## AgCuNiSn (F-43m)
PET-OMat-S (machine-learned potential) results
volume: 15.3 Å³ per atom

## Pt3SeS5 (No. 146)
MACE-MPA-0+D3(BJ) (machine-learned potential) results
remark: doubtful: it relaxed to a cell whose proportions differ from the given one's by over 8%
volume: 18.8 Å³ per atom